polar Pca2₁ phase of ZrO$_2$ with 12.5 cat.% Gd and F on 6.25% of anion sites, fully relaxed, one Zr$_{28}$Gd$_4$O$_{60}$F$_4$ SQS, uniform shift-across (SA) switching path through Pbcm, O passing through the cation planes by r2SCAN+rVV10 (remark: this method missed its lab check; real films switch at far lower fields) -> E$_c$,int from the path's maximum slope, forward direction 13.6 MV/cm, E$_c$,int from the path's maximum slope, backward direction 13.4 MV/cm
polar Pca2₁ phase of HfO$_2$ with 6.25 cat.% Lu and compensating vacancies on 1.56% of O sites, ε = 0% (biaxial), (111) film, Hf$_{30}$Lu$_2$O$_{63}$ SQS supercell, uniform P reversal, oxygen moving across the cation planes via a Pbcm structure by DFT-LDA (remark: the same calculation in r2SCAN+rVV10 missed its lab check; real films switch at far lower fields) -> E$_c$,int from the path's maximum slope, forward direction 20.5 MV/cm, E$_c$,int from the path's maximum slope, backward direction 19.4 MV/cm